Q: What does PBEsol give for MgPb₂TeO₆ (space group Fm-3m)?
A: The E_f is -1.51 eV per atom.

Q: What does optB86b-vdW give for SiC (space group P63/mmc)?
A: The E_f is 0.50 eV per atom.
When SiC (phase not stated) is measured, the formation enthalpy is -65.3 kJ/mol (298 K).

Q: What does r2SCAN give for Ti₂SiGe (space group P2/m)?
A: The E_f is -0.50 eV per atom.

Task: estimate the PBE result for the Y-Cu-Al compound YCuAl (space group P-62m) (remark: doubtful: it includes the strain energy of another functional's geometry).
Answer: E_f -0.47 eV per atom

Task: estimate the r2SCAN+rVV10 result for MoReS3Se (space group P3m1) (remark: doubtful: it includes the strain energy of another functional's geometry).
Answer: E_f -0.64 eV per atom

Q: What does r2SCAN+D3(BJ) give for copper tin zinc oxide (CuSn₂ZnO₄) (space group P4/nmm)?
A: The E_f is -1.13 eV per atom.

Task: estimate the PET-OMat-S (machine-learned potential) result for B₃Al₅N₈ (space group Cm).
Answer: E_f -1.11 eV per atom

Task: estimate the PET-OMat-S (machine-learned potential) result for 10H-zinc sulphide (space group P6₃mc).
Answer: E_f -0.82 eV per atom
In the lab, ZnS (β, F-43m) shows a formation enthalpy of -203 kJ/mol.

Task: estimate the PBE result for NbP (niobium phosphide) (space group Fm-3m).
Answer: E_f -0.64 eV per atom

Q: What does revPBE+D3(BJ) give for CaMgO2 (space group Imma) (remark: doubtful: it includes the strain energy of another functional's geometry)?
A: The E_f is -2.74 eV per atom.

Q: What does PBE+U give for lithium titanium chromium oxide (Li₄TiCr₃O₈) (space group C2/m)?
A: The E_f is -2.52 eV per atom.

Q: What does PBEsol give for Ru₆Ge₂Si (space group P-6)?
A: The E_f is -0.08 eV per atom.

Q: What does LDA give for HfP₂S₆ (space group Fdd2) (remark: doubtful: it includes the strain energy of another functional's geometry)?
A: The E_f is -0.74 eV per atom.

Q: What does PET-OMat-S (machine-learned potential) give for nickel cadmium germanide (Ni₄CdGe) (space group P-6m2)?
A: The E_f is -0.01 eV per atom.

Q: What does PBE give for yttrium ruthenium tin silicide (YRu₃SnSi) (space group P-6m2)?
A: The E_f is -0.32 eV per atom.

Task: estimate the PET-MAD-S 1.6 (machine-learned potential) result for GeSi₄C₅ (space group P3m1).
Answer: E_f -0.19 eV per atom